formula & system & theory & remark & Hirshfeld moment on Sc [μ_B] & total magnetisation [μ_B] \\
\hline
single Sc atom on free-standing graphene with a C monovacancy & at the relaxed adatom position & r2SCAN+rVV10 & the spin state depends on the k-mesh & 0.00 & 0 \\